Calculated properties

With PBEsol, we obtain for the (0 0 1) facet of orthorhombic Fe<sub>2</sub>CoPt [Cmcm, #63] (slab thickness = 4.1 Å) a mean NN distance of 2.404 angstrom, a slab thickness d between the centres of the outermost atoms of 2.234 angstrom and a smallest interatomic separation of 2.362 angstrom.

Calculations on a (010) film of InAl2P3 (about 12 Å thick ({110} on the underlying cubic axes), with Sb for the outermost P) with PBE yield a mean NN distance of 2.429 angstrom, a thickness d from the bottommost to the topmost atom of 11.43 angstrom and a distance from a substituted site to the nearest host atom in the film of 2.595 angstrom.

Calculations on the (10-10) facet of trigonal Al<sub>2</sub>Cu [P-3m1, #164] (slab thickness = 7.5 Å) with PBE yield a mean NN distance of 2.496 angstrom, a slab thickness d between the centres of the outermost atoms of 6.194 angstrom and a smallest interatomic separation of 2.485 angstrom.

Calculations on the (11-20) facet of NiAs-type zirconium monotelluride (slab thickness = 5.5 Å) with PBEsol yield a mean NN distance of 2.818 angstrom, a slab thickness d between the centres of the outermost atoms of 4.124 angstrom and a smallest interatomic separation of 2.748 angstrom.

With PBEsol, we obtain for the (1 1 0) facet of Heusler MnNi<sub>2</sub>Sb (slab thickness = 6.3 Å) a mean NN distance of 2.520 angstrom, a slab thickness d between the centres of the outermost atoms of 4.605 angstrom and a smallest interatomic separation of 2.475 angstrom.

With PBE, we obtain for the (1 0 0) facet of monoclinic CoCu [C2/m, #12] (slab thickness = 16.5 Å) a mean NN distance of 2.450 angstrom, a slab thickness d between the centres of the outermost atoms of 14.63 angstrom and a smallest interatomic separation of 2.380 angstrom.

With r2SCAN, we obtain for the (1 1 0) facet of orthorhombic AuIn<sub>4</sub> [Ccce, #68] (slab thickness = 5.6 Å) a mean NN distance of 2.793 angstrom, a slab thickness d between the centres of the outermost atoms of 3.350 angstrom and a smallest interatomic separation of 2.736 angstrom.

Calculations on the (1 0 0) facet of tetragonal lithium tetraselenophosphate [I-42m, #121] (slab thickness = 11.9 Å) with PBE yield a mean NN distance of 2.332 angstrom, a slab thickness d between the centres of the outermost atoms of 11.33 angstrom and a smallest interatomic separation of 2.205 angstrom.